{"formula": "orthorhombic SrCaMgPSb", "sg": "Cmc2_1", "xc": "r²SCAN", "formation energy [eV atom⁻¹]": -1.2}
{"formula": "trigonal MgZn3S2Se2", "sg": "P3m1", "xc": "HSE", "calculated largest eigenvalue gap in the neighborhood of the Fermi level [eV]": 2.468, "calculated E_LUMO − E_HOMO [eV]": 2.468}
{"formula": "TiAuAl", "case": "slab model of the (11-20) surface, with a thickness of about 9 Å", "xc": "DFT-LDA", "work function [eV]": 4.8}
{"formula": "hexagonal Fe2Co", "sg": "P-6m2", "case": "Ni substitutional on Co, dopant: Ni, 12.5%", "xc": "MS0", "degree of spin polarisation around E_F [%]": -33.61, "largest local spin magnetic moment μ_spin [Bohr magnetons]": 2.496}
{"formula": "Cr2Ta2C3", "sg": "C2/m", "case": "(110) surface, 8.6 Å film", "xc": "DFT-LDA", "mean density of states in a window of roughly ±0.2 eV centred on E_F [states/eV per atom]": 0.756}
{"formula": "monoclinic Ga8N7P", "sg": "Cm", "case": "neutral Ga vacancy (site 5 of 6), 32 atoms per supercell, pure elements as reference", "xc": "HSE", "remark": "doubtful: it includes the strain energy of another functional's geometry", "defect formation enthalpy ΔH_f [eV]": 6.9}
{"formula": "K2LiCrF6", "sg": "Fm-3m", "case": "Ti substituting for Cr, 1 in 4", "xc": "r²SCAN", "lattice parameter along the a axis [Å]": 7.951, "average nearest-neighbor distance at the 6-coordinate dopant site [Å]": 1.971, "volume change per atom [%]": 0.942}
{"formula": "tetragonal Sr2PtZn3Ga4", "sg": "P-4m2", "case": "neutral Sr vacancy, simulation box of 30 atoms", "xc": "r2SCAN+SOC", "mean density of states in a window of roughly ±0.4 eV centred on E_F [states/eV per atom]": 0.406}
{"formula": "tetragonal SrCu4As2", "sg": "P4_2/mnm", "case": "neutral Sr vacancy, simulation box of 28 atoms", "xc": "HSE", "mean density of states in a window of roughly ±0.4 eV centred on E_F [states/eV per atom]": 0.202}
{"formula": "WC-type HfS", "sg": "P-6m2", "case": "(11-20)-oriented surface, 6.7 Å thick film", "xc": "GGA-PBEsol", "γ_surf [J/m²]": 2.1}
{"formula": "AgMnSe2", "sg": "P-3m1", "case": "(10-10) surface, 6.5 Å film", "xc": "r2SCAN+rVV10", "calculated bandgap energy [eV]": 0.0}
{"formula": "trigonal Ag2CrO2", "sg": "P-3m1", "xc": "PBEsol+U", "mean density of states in a window of roughly ±0.2 eV centred on E_F [states/eV per atom]": 0.273, "degree of spin polarisation around E_F [%]": 76.91, "largest local spin magnetic moment μ_spin [Bohr magnetons]": 2.837}
{"formula": "tetragonal Mg3MnO4", "sg": "I4/mmm", "xc": "PBEsol+DMFT", "remark": "not the ground state", "calculated bandgap energy [eV]": 3.6}
{"formula": "tetragonal Sc2CoSi2", "sg": "P4/mbm", "case": "(100)-oriented surface, 15.2 Å thick film", "xc": "r2SCAN+rVV10", "γ_surf [J/m²]": 2.0}
{"formula": "tetragonal Pb4GeSe5", "sg": "I4", "xc": "SevenNet-0 (machine-learned potential)", "cell volume per atom [Å^3/atom]": 29}
{"formula": "Ta2W2MoS10", "case": "2D form", "xc": "optPBE-vdW", "E_vac − E_CBM [eV]": 5.7}